orthorhombic Al4BSbAs4 in Imm2
functional: PBE+D4
remark: doubtful: it includes the strain energy of another functional's geometry
energy of mixing from Al4BSb5 and Al4BAs5 in the Imm2 structure: -26.08 meV/atom